Calculated properties

r²SCAN run on W [Pm-3n, #223], substitutional Mn atom, most favorable crystallographically distinct site finished: Bader charge on Mn = 0.10 e, atomic magnetic moment of manganese = 2.62 μB, V_rel = -4.0 Å^3, minimum Mn-W distance = 2.80 angstrom
r²SCAN run on TiSi [Pnma, #62], Mn at the Si position finished: Bader charge on Mn = -0.76 e, atomic magnetic moment of manganese = 2.89 μB, V_rel = 3.6 Å^3, minimum Mn-Si distance = 2.37 angstrom, minimum Mn-Ti distance = 2.57 angstrom
r²SCAN run on Ti2CN [I4_1/amd, #141], Mn at the N position, alloy with an ordered atomic arrangement finished: Bader charge on Mn = -0.38 e, atomic magnetic moment of manganese = 1.35 μB, V_rel = 11.7 Å^3, minimum Mn-Ti distance = 2.10 angstrom, minimum Mn-C distance = 2.18 angstrom, minimum Mn-N distance = 2.22 angstrom
r²SCAN run on Nb2N [P-31m, #162], vacancy-mediated migration of Mn, occupying the Nb lattice site, associated with a missing Nb atom finished: net Bader charge of the Mn atom in the transition state = 0.44 e, m_Mn at the TS = 2.81 μB, V_rel (saddle point) = -5.9 Å^3, shortest Mn–N separation in the transition-state geometry = 2.04 angstrom, shortest Mn–Nb separation in the transition-state geometry = 2.55 angstrom